Computed values

Within optB88-vdW//rev-vdW-DF2, NH adsorbed on Si-terminated C54-TiSi2(111) (remark: the same calculation in rev-vdW-DF2 missed its lab check) is found to have a formation energy referenced to gas-phase NH3 and H2 of -0.54 eV.